First-principles data

crystal & symmetry & system & theory & remark & substitution energy [eV] \\
\hline
intermetallic AuCuSn₂ & P-6m2 & Bi incorporated on the Sn sublattice (BiSn) (next to 6 Au), 1 in 16 & PBE+D3(BJ) & doubtful: it includes the strain energy of another functional's geometry & 0.5 \\
SnSSe & P3m1 & Cl incorporated on the S sublattice (ClS) (site 2 of 2), 1 in 8 & PET-OMat-S (machine-learned potential) & doubtful: it includes the strain energy of another functional's geometry & -0.7 \\